Calculated properties

According to DFT-PBE, Sr3HfF10 in Pmmm has an E_f of -3.75 eV per atom.
At the DFT (r2SCAN) level, Ni2AgCuSn4 in P2/m shows an E_f of -0.07 eV per atom.